First-principles data

Task: estimate the DFT (r2SCAN) result for an isolated sheet of Hf2S3Se.
Answer: theoretical maximum bandgap in the neighbourhood of the Fermi energy 1.369 eV and theoretical E_gap (HOMO-LUMO) 1.369 eV

Q: What does DFT-LDA give for the (11-20) surface of In2O3 (R-3) (11.1 Å film)?
A: The E_vac − E_CBM is 6.02 eV.
Experiment gives In2O3 (Ia-3) an electron affinity of 4.3 eV.